Calculated properties

rev-vdW-DF2 on r2SCAN+rVV10 geometries gives single W adatom on a free-standing pristine 1T-PtS₂ monolayer (remark: the same calculation in r2SCAN+rVV10 missed its lab check; may not be converged; at its deepest site the atom has taken the place of one Pt, which it pushed off) an E_sheet + E_free atom − E_sheet+atom at the most stable site of 6.49 eV.
r2SCAN with half a core hole predicts that an O atom (neighbours Ga at 1.85 Å (which has 4 O), Ga at 1.87 Å (4 O), Zn at 2.00 Å (3 O), Zn at 2.43 Å (4 O); 3.48 Å from the defect) at an O vacancy (charge 0; the missing O was bonded to 2 Ga and 1 Zn; nearest metals Ga at 1.4 Å, Zn at 1.8 Å, Ga at 2.1 Å, Ga at 3.3 Å and Zn at 3.3 Å) in amorphous Ga-Zn mixed oxide with a molar Ga-to-Zn ratio of 1:1 (convolved with a 1 eV broadening function, energies calibrated on the observed peak of ZnO) (remark: such values missed their lab check; a learned potential made the glass) has a X-ray absorption onset E_onset at the O K edge (0.25 Mb criterion) of 532.47 eV, an O K-edge XAS centroid (528–548 eV) of 539.21 eV and a photon energy hν of the single maximum in the O K-edge photoabsorption cross-section of 537.8 eV.
rev-vdW-DF2 predicts that Co(CO)₄ adsorbed on the CO-precovered (4.4 nm⁻²), Al/Co-terminated CoAl(110) surface (simulation cell of 0.91 nm² in the surface plane) (remark: an adsorbed state may be short-lived; it may split as it lands) has a minimum Co-Co bond length between adsorbate and surface of 2.51 Å, a shortest adsorbate-to-substrate Co–Al bond distance of 2.73 Å, a shortest adsorbate-to-substrate C–Co bond distance of 1.79 Å, a shortest adsorbate-to-substrate C–Al bond distance of 2.32 Å, a shortest adsorbate-to-substrate O–Al bond distance of 2.03 Å and a length of the longest Co-C bond within the adsorbed species of 2.10 Å.
PBEsol ΔSCF on r2SCAN+rVV10 geometries predicts that a Si atom (in SiH3; bonded to 3 H, and to 3 Cu of the surface) of reacted Si2H6 (split into SiH3 (on Cu and O) and SiH3 (on Cu)) on bare Cu2O(111) (coverage 0.81 per nm²) (remark: its lab check passed, but had no case like this; another termination may be more stable; the surface is metastable, as it has a lower form; includes a rearrangement of the slab; other products may be lower) has a BE(Si 2p3/2) relative to E_vac of the surface prior to adsorption (single-line experimental calibration) of 105.43 eV.
r2SCAN ΔSCF on r2SCAN+rVV10 geometries gives a Si atom (bonded to 3 C and Cl) of intact adsorbed SiMe3Cl on hydroxyl-terminated monoclinic HfO₂ (-111) (terminal OH: 2.3 nm⁻², bridging OH: 2.3 nm⁻², H₂O: 2.3 nm⁻²) (surface concentration Γ = 0.76 nm⁻²) (remark: its lab check passed, but had no case like this) a BE(Si 2p3/2) relative to E_vac of the surface prior to adsorption (single-line experimental calibration) of 106.55 eV.
LDA gives polar orthorhombic (Pca21) ZrO2 (clamped to the polar phase's (101) plane at -1% biaxial strain, in its own lowest orientation) (remark: not checked against measurements) a ΔE vs. polar Pca21 film of 0.0 meV per formula unit.
r2SCAN ΔSCF on HSE06 geometries predicts that an O atom (bonded to 3 Al at 1.73 to 1.90 Å; 4.3 Å from the defect's centre; 2.1 Å into the amorphous Al2O3 from the interface) at an O vacancy with 2 N in place of 2 O beside it (charge 0; 0.6 Å into the amorphous InGaZnO4 from the interface) in a stack of amorphous InGaZnO₄ with an amorphous Al₂O₃ overlayer (remark: atoms' shifts narrowly missed their lab check; one small model of the interface; includes a wider rearrangement of the stack) has an O 1s chemical shift from the average binding energy in the bulk-like region of the amorphous Al₂O₃ in the absence of the defect of -0.68 eV.
r2SCAN+rVV10 gives the reaction Si-H* + InEt3 → Si-InEt2* + C2H6 (ligand exchange on a hydrogen-ended surface) on hydrogen-passivated Si(100)-2×1 surface with one H bonded to each dimer Si atom (periodic cell with a 1.18 nm² cross section) (remark: its k-points omit Γ, so the gap may be too wide) a slab ε_LUMO referenced to the vacuum level (after the step, any evolved gas removed) of -3.26 eV.
transition-state theory on r2SCAN+rVV10 predicts that a single Mn adatom at an A step (with a square microfacet) of Al(111) (remark: this method missed its lab check on barriers; the adatom is metastable, as it's lower once it enters or rearranges the surface; the prefactor is assumed, and may be tenfold off; only a scale, as the barrier is under 3 kT) has an exchange rate per path for step descent at 25 °C of 9.5e+11 s⁻¹, an exchange rate per path for step descent at 100 °C of 1.1e+12 s⁻¹, an exchange rate per path for step descent at 250 °C of 1.4e+12 s⁻¹ and an exchange rate per path for step descent at 400 °C of 1.5e+12 s⁻¹.
r²SCAN predicts that an O atom (bonded to 1 In and 2 Ga; 2.88 Å from the defect) at an O vacancy (charge 0; the missing O was bonded to 1 In and 2 Ga; nearest metals Ga at 1.4 Å, In at 1.7 Å, Ga at 2.6 Å, Ga at 3.5 Å and Ga at 3.5 Å) in amorphous In-Ga mixed oxide with a molar In-to-Ga ratio of 1:5 (remark: not checked against measurements; a learned potential made the glass; includes a lasting rearrangement of the glass; with the core hole its sign may differ) has an initial-state contribution to the O 1s binding energy shift from the average over O atoms in the defect-free film of -0.07 eV and an O 1s binding energy shift without final-state effects, relative to the same atom in the absence of the defect of -0.30 eV.
HSE06 gives C on O's site next to Zn on In's site in bixbyite In2O3 (Ia-3) (in its lowest form at each charge) (remark: not checked against measurements) a trace of the relaxation volume tensor for q = +3, EF at the VBM of 12.6 Å^3, a trace of the relaxation volume tensor for q = +3, EF at the CBM of 30.4 Å^3, a lowest (most negative or least positive) strain derivative of the formation energy among defect orientations, (001) biaxial tension, charge state +3, Fermi level at the valence band maximum of -194 meV/%, a largest (most positive) strain derivative of the formation energy among defect orientations, (001) biaxial tension, charge state +3, Fermi level at the valence band maximum of -32 meV/%, a strain derivative of the defect formation energy for uniaxial stress along [110] (tensile strain positive), charge state +3, EF at the VBM, minimum over defect orientations of -93 meV/% and a strain coefficient of the formation energy (tension positive) for uniaxial loading along [110] with free lateral relaxation, most positive over orientations, charge +3, Fermi level at EV of 8 meV/%.
harmonic transition-state theory on r2SCAN+rVV10//rev-vdW-DF2 predicts that CHNH₂_ads → CHNH_ads + H_ads on aluminum-terminated Ni₂Al₃(10-11) (remark: the same calculation in rev-vdW-DF2 missed its lab check on barriers) has a log10(kf/s⁻¹) at 200 °C of 2.8, a log10(kf/s⁻¹) at 300 °C of 4.7, a log10(kf/s⁻¹) at 400 °C of 6.0 and a log10 kb (s⁻¹ per site, unit coverages) at 300 °C of -5.2.
PBEsol on r2SCAN geometries gives Mg at an interstitial site in HfN (Fm-3m) (remark: not checked against measurements) a heat of solution of Mg from bulk magnesium of 9.78 eV.
LAK on r2SCAN geometries predicts that a Ga atom (neighbours O at 1.83, 1.85 and 1.87 Å; nearest metal In at 3.09 Å; 1.83 Å from the defect) with the most spin in its sphere at an O vacancy (charge +1; the missing O was bonded to 2 In and 1 Ga; nearest metals Ga at 1.8 Å, In at 2.1 Å, In at 2.3 Å, In at 3.2 Å and Ga at 3.3 Å) in amorphous In-Ga mixed oxide with a molar In-to-Ga ratio of 2:1 (remark: a learned potential made the glass; the structure isn't a minimum in HSE06; it may ionize in a larger cell; this form is never the stable one in HSE06) has a spin-up minus spin-down s-electron count in the atomic PAW sphere of 0.081 electrons, a p spin population ρp inside the atom's PAW sphere of 0.066 electrons and a d-orbital spin population in the atom's PAW sphere of 0.009 electrons.
HSE06 predicts that a complex of Mg incorporated on the Al sublattice and C incorporated on the Al sublattice in α-Al₂O₃ (R-3c) (q = +1, S = 1/2, approximately C1 symmetry) has a total aluminum spin population of -0.01 electrons, a total carbon spin population of 0.00 electrons, a total magnesium spin population of 0.00 electrons and a total oxygen spin population of 1.01 electrons.
HSE06 ΔSCF on r2SCAN+rVV10 geometries predicts that a surface Ga atom (bonded to 3 O, and to N of the adsorbate; 0.2 Å below the adsorbate-free surface's top heavy atom; one of 2 alike) beside the adsorbed product of the step Hf(NMe2)4 → Hf(NMe2)3* + NMe2* on β-Ga₂O₃ (010) surface without adsorbates (surface concentration Γ = 0.73 nm⁻²) (remark: its lab check passed, but had no case like this; the surface is metastable, as it has a lower form; its calibration, in a metal, may not carry over; the product may have lower forms) has a BE(Ga 2p3/2) relative to E_vac of the surface prior to adsorption (single-line experimental calibration) of 1123.31 eV.
HSEsol gives a complex of Li at an interstitial site and Li incorporated on the Ga sublattice in wurtzite GaN (P6₃mc) (most stable configuration of each charge state) (remark: not checked against measurements) a minimum principal component of the elastic dipole tensor for q = 0 (positive = expansive) of 3.9 eV, a P2 (q = 0), elastic dipole tensor eigenvalue with P1 ≤ P2 ≤ P3 (positive for expansion) of 7.5 eV and a largest eigenvalue of the defect force-dipole tensor at charge 0 (positive when the defect expands the lattice) of 10.1 eV.
r2SCAN+rVV10 predicts that cleavage fracture on (0001) planes in GaSe (P6₃/mmc) (β-GaS-type, cleavage through a 3.31 Å gap between atomic layers, both surfaces Se-terminated) has an unrelaxed separation energy at an opening displacement of 1.4 Å of 0.125 J/m2, an unrelaxed separation energy at an opening displacement of 1.9 Å of 0.159 J/m2, an unrelaxed separation energy at an opening displacement of 2.6 Å of 0.189 J/m2, an unrelaxed separation energy at an opening displacement of 3.6 Å of 0.213 J/m2 and an unrelaxed cleavage energy at full separation of 0.243 J/m2.
r2SCAN+rVV10 gives a C atom (bonded to H, 2 C and Ni, and to Mo of the surface; one of 2 alike) of intact adsorbed NiCp2 on bare Mo(110) (coverage 0.89 per nm²) (remark: partly dissociated, with a bond stretched by over 18%; at best metastable, as a reacted form is lower) a d_C-H of 1.10 Å, a min. C-C bond distance of 1.49 Å, a maximum bond distance r_max(C–C) of 1.51 Å, a d_C-Ni of 2.11 Å, an adsorbate–surface C–Mo bond length of 2.27 Å and a vertical distance above the highest heavy atom of the adsorbate-free surface of 2.2 Å.
HISS gives near-interface N_Si in the HfO₂/Si(001) system (depth 8.2 Å in the Si, lower (001) face against HfO₂, interface 2) (remark: one site in one model; the same calculation in HSE06 missed its lab check) a Fermi energy relative to the Si VBM at which charge states +1 and 0 are equally stable of 0.45 eV and a Fermi energy relative to the Si VBM at which charge states 0 and -1 are equally stable of 1.31 eV.
LDA predicts that a bilayer of H-WSeTe (Te-W-Se from the bottom) on H-WSeTe (Se-W-Te from the bottom) midway between AbA BcB and AbA CaC stacking (sites lettered from the bottom, anions in capitals) (remark: not checked against measurements) has an energy measured from that of the AbA BcB registry of 18.86 meV per unit cell and a spacing of the atomic planes bounding the van der Waals gap of 3.628 Å.
ωB97M-V/SMD//B3LYP-D4 with no outer waters gives aqueous [Sc(C6H5O7)(H2O)4] (distorted pentagonal bipyramidal, singlet, ligand bound by 1 alcohol O and 2 carboxyl O, protonated at carboxyl O; ligand, in any protonation state: citrate) a partial charge on Sc from IAO population analysis of 1.39 e, an IAO charge on the citrate ligand of -2.07 e, an average IAO charge per water ligand of 0.17 e and a q_IAO(most positive H) of 0.438 e.
RPBE gives intergranular diffusion of La along the Σ5 (210)[001] symmetrical tilt boundary in fcc Rh (remark: the same calculation in r2SCAN missed its lab check) an E_seg relative to the most stable bulk Rh site (negative = bound) of -3.11 eV.
HSE06 on r2SCAN geometries predicts that an In atom (bonded to 5 O; 3.85 Å from the defect) at an O vacancy holding one H (charge +1; as H on metal; the missing O was bonded to 1 In and 2 Ga; nearest metals Ga at 1.7 Å, Ga at 2.1 Å, In at 2.5 Å, Ga at 3.0 Å and Zn at 3.6 Å) in amorphous oxide with a metal composition of In:Ga:Zn = 3:2:1 (remark: such values missed their lab check, which had only other elements; a learned potential made the glass) has an indium-115 quadrupolar coupling C_Q of 215 MHz.